{"formula": "CH adsorbed on Al/Rh-terminated RhAl(110) precovered with 5.9 Al(CH3) per nm²", "case": "1.01 nm² cell", "xc": "rev-vdW-DF2", "remark": "an adsorbed state may be short-lived", "d(C_ads–Al_surf), shortest [Å]": 1.91, "d(C_ads–Rh_surf), shortest [Å]": 2.15, "internal C-H bond length of the adsorbate [Å]": 1.10}
{"formula": "CH3C(O)CHC(CH2)O(ads) on NiAl(100) with Al termination", "xc": "rev-vdW-DF2", "d(C_ads–Al_surf), shortest [Å]": 2.09, "d(O_ads–Al_surf), shortest [Å]": 1.90, "longest C-C bond length in the adsorbate [Å]": 1.52, "longest intra-adsorbate C-O bond length [Å]": 1.52}
{"formula": "CH3 adsorbed on Al-terminated γ-TiAl(110) precovered with 8.8 Cl per nm²", "case": "1.37 nm² cell", "xc": "rev-vdW-DF2", "remark": "the surface itself rearranges; the layer has a lower arrangement that the search missed; the search may have missed a lower arrangement of the layer; may include a further rebuilding of the surface; the layer is metastable", "d(C_ads–Al_surf), shortest [Å]": 1.96, "internal C-H bond length of the adsorbate [Å]": 1.10}
{"formula": "CH3 adsorbed on Al-terminated RuAl(100) precovered with 1.9 tmm per nm²", "case": "1.07 nm² cell, tmm: trimethylenemethane", "xc": "rev-vdW-DF2", "d(C_ads–Al_surf), shortest [Å]": 2.01, "internal C-H bond length of the adsorbate [Å]": 1.10}
{"formula": "CHOH(ads) on Ni2Al3(10-11) with Al termination", "xc": "rev-vdW-DF2", "d(C_ads–Al_surf), shortest [Å]": 2.02, "d(O_ads–Al_surf), shortest [Å]": 2.01, "internal C-H bond length of the adsorbate [Å]": 1.10, "internal C-O bond length of the adsorbate [Å]": 1.54, "internal O-H bond length of the adsorbate [Å]": 0.98}